## clean Ni(111) single-crystal surface, ordered monolayer of the phosphonic acid C6H7O3P (R-PO(OH)2 → RPO3* + H2, R = phenyl), 4.81 molecules per nm², 2 per cell
optB88-vdW on rev-vdW-DF2 geometries results
remark: not checked against measurements; uncertain by about 0.2 μB
change in the ferromagnetic slab's spin moment on coating: 0.8 μB per molecule